DFT results

compound, space group, case, method, remark, result
trigonal Cr5S6, -, -, DFT-r2SCAN, -, "principal plasma energy ratio ħω_p,mid/ħω_p,max 0.85; flat-surface solar absorptance 65 %; visible light transmittance of a film 10 nm thick 52 %; quasi-static Q_LSPR (−ε_1/ε_2) at 633 nm 0.00; R(633 nm) 31 %; polarization contrast in reflectance at 633 nm 3 points"
IrZr2, I4/mcm, (310) surface, DFT-r2SCAN, -, work function φ 3.6 eV
CdLi2Cl4, Imma, -, DFT-HSE06, -, computed band gap E_g 5.1 eV
Cu5Ti, F-43m, (311) surface, DFT-r2SCAN, -, E_surf 1.8 J m-2
LuAM, P21/c, -, DFT-HSE06, -, ΔE_f -3.5 eV per atom
K2N2Cl, C2/m, (11-2) surface, r2SCAN+rVV10, perhaps lowered by a distortion, E_surf 0.4 J m-2
ordered ZnSn0.5Ge0.5P2, I-4, -, DFT-r2SCAN, -, computed minimum direct band gap 1.55 eV
ZnPrSbO, P4/nmm, (103) surface, r2SCAN+rVV10, may be polar, E_surf 0.9 J m-2
SnIn2Se, I-42d, -, r2SCAN+rVV10, -, ΔE_f -0.3 eV per atom
SnGe4Te4Se, R3m, -, r2SCAN+rVV10, -, highest principal lattice thermal conductivity (LTC) at 300 K from an r2SCAN phonon BTE calculation 2.94 W/m-K
Na3Co3MnO8, R-3m, "temperature: 300, mass of: Na, mass: 87.0", "Boltzmann equation in r2SCAN+U, with Na's mass set to 87", without scattering by spins, "lattice thermal conductivity along the b axis at 300 K (BTE, r2SCAN+U) with the atomic mass of one element modified 16.63 W/m-K; phonon thermal conductivity in the c direction at 300 K from the BTE with r2SCAN+U force constants and an artificial mass for one element 4.21 W/m-K"
Bi4Sc5Se, I4/mmm, -, r2SCAN+rVV10, -, density 7.42 g/cm³; decomposition energy (negative if stable) 40 meV atom⁻¹; atomization energy per atom 4.42 eV per atom; N(E_F) 0.28 per eV per atom
hafnium indium carbide MAX phase, P63/mmc, -, r2SCAN+rVV10, -, shear modulus 105 GPa; Young's modulus (Y) 252 GPa
NiMn3, P63/mmc, -, DFT-r2SCAN, -, magnetic moment per atom 0.9 μ_B/atom
Pd3Te2, Cmcm, (100) surface, r2SCAN+rVV10, -, E_surf 0.8 J m-2
LiGeSbTe3, Imm2, -, DFT-HSE06, -, computed band gap E_g 0.0 eV